When a shorted capacitor of wurtzite Al0.67Sc0.33N (0001) between Mo(110) electrodes (8 cation planes thick, ordered alloy with zigzag chains of the rarer cation, bcc Mo strained to fit the film, single domain, with Ti in place of the metal of the electrode's first plane at its top interface, polarized away from the top interface, planes counted from the interface that the polarization points away from) is calculated with r2SCAN+rVV10 (remark: not checked against measurements), the DOS at the Fermi level in cation layer 1 is 0.075 per eV per cation, the DOS at the Fermi level in cation layer 2 is 0.0093 per eV per cation, the DOS at the Fermi level in cation layer 3 is 0.0013 per eV per cation, the DOS at the Fermi level in cation layer 4 is 0.00018 per eV per cation, the DOS at the Fermi level in cation layer 5 is 0.00028 per eV per cation and the DOS at the Fermi level in cation layer 6 is 0.0013 per eV per cation. When polar o-phase (Pca21) Hf0.5Zr0.5O2(001) with RuAl(110) top and bottom contacts shorted together (8 cation planes thick, ordered alloy, CsCl-type RuAl strained to fit the film, abrupt single-domain model, polarization counted from cubic fluorite, with 1/2 N added for each outermost cation at its top interface, polarized away from the top interface, planes counted from the interface that the polarization points away from) is calculated with r2SCAN+rVV10 (remark: not checked against measurements), the DOS at the Fermi level in cation layer 1 is 0.048 per eV per cation, the DOS at the Fermi level in cation layer 2 is 0.0033 per eV per cation, the DOS at the Fermi level in cation layer 3 is 0.00020 per eV per cation, the DOS at the Fermi level in cation layer 4 is 1.6e-05 per eV per cation, the DOS at the Fermi level in cation layer 5 is 3.2e-05 per eV per cation and the DOS at the Fermi level in cation layer 6 is 0.00038 per eV per cation. When a wurtzite-phase ZnO(0001) layer between two nickel (111) contacts held at the same potential (8 cation planes thick, fcc Ni strained to fit the film, abrupt single-domain model, planes counted from the interface that the polarization points away from) is calculated with r2SCAN+rVV10 (remark: not checked against measurements), the DOS at the Fermi level in cation layer 1 is 0.015 per eV per cation, the DOS at the Fermi level in cation layer 2 is 0.0027 per eV per cation, the DOS at the Fermi level in cation layer 3 is 0.0011 per eV per cation, the DOS at the Fermi level in cation layer 4 is 0.00044 per eV per cation, the DOS at the Fermi level in cation layer 5 is 0.00024 per eV per cation and the DOS at the Fermi level in cation layer 6 is 0.00084 per eV per cation. We ran r2SCAN+rVV10 on a shorted thin-film capacitor of wurtzite-structured ZnO(0001) with N-terminated VN(111) as top and bottom electrodes (8 cation planes thick, rock-salt VN strained to fit the film, abrupt single-domain model, planes counted from the interface that the polarization points away from) (remark: not checked against measurements; an electrode reconstructed) and found that its DOS at the Fermi level in cation layer 1 is 0.0087 per eV per cation, its DOS at the Fermi level in cation layer 2 is 0.0019 per eV per cation, its DOS at the Fermi level in cation layer 3 is 0.00068 per eV per cation, its DOS at the Fermi level in cation layer 4 is 0.00019 per eV per cation, its DOS at the Fermi level in cation layer 5 is 0.00012 per eV per cation and its DOS at the Fermi level in cation layer 6 is 0.00054 per eV per cation.